Simulation summary

Q: What does DFT (r2SCAN) give for the O_{S} defect in 1T-TaS₂ [P-3m1] (12.5% O)?
A: The density of states N(E) averaged over approximately EF ± 0.4 eV is 0.449 states/eV per atom.